Calculated properties

| formula | case | method | remark | Hirshfeld spin population of K, N↑ − N↓ [Bohr magnetons] | net magnetic moment (spin) [Bohr magnetons] |
|---|---|---|---|---|---|
| one K atom on free-standing monolayer 1T-ZrS2 with one S vacancy in the upper face | where it lands from above | r2SCAN+rVV10 | the spin state depends on the k-mesh | 0.01 | 1 |
| one K atom on defect-free freestanding single-layer GaS | at its final position after adsorption | r2SCAN+rVV10 | the spin state depends on the k-mesh | 0.01 | 1 |
| one K atom on free-standing monolayer 1H-MoS2 with O in place of one S of the upper face | where it lands from above | r2SCAN+rVV10 | the spin state depends on the k-mesh | 0.00 | 1 |